DFT results

We ran r2SCAN on the substitutional Cl-P pair (both on Cu sites) in Cu [Fm-3m] (108-site supercell, 3.09 Å apart, on lattice sites 2.53 Å apart, sharing no host neighbours) and found that its shortest P-Cu interatomic distance is 2.34 Å and its displacement of P from the ideal lattice site is 0.22 Å.
We ran B2GP-PLYP-D3(BJ)//ωB97X-D3(BJ) on the gas-phase dissociative electron attachment e⁻ + AsH(NHMe)2 → AsH(NHMe)⁻ + NHMe (remark: not checked against measurements) and found that its E<sub>th</sub> (thermochemical, 0 K) is 1.79 eV.
When oxygen in an interstitial position in GaAs (charge -2, no free-carrier scattering, 1e20 defects/cm³) is calculated with PBEsol (partly with r2SCAN force constants) + T-matrix and Boltzmann transport (remark: the same calculation in r2SCAN missed its lab check on dopants that give free carriers; the defect's scattering is probably a little low), the relative decrease in lattice thermal conductivity κ<sub>L</sub> at 300 K is 44 % and the increase in inverse thermal conductivity at 300 K is 21 m K/kW.
When N at the Σ5 symmetric tilt grain boundary with [001] tilt axis and (210) GB plane in bcc W (one solute atom per 0.90 nm²) is calculated with RPBE (remark: only its sign in r2SCAN was checked against measurements), the effect of solute on work of separation, per solute atom, Rice-Wang (positive = cohesion-enhancing, negative = embrittling), without solute rearrangement to other surface sites is -0.97 eV.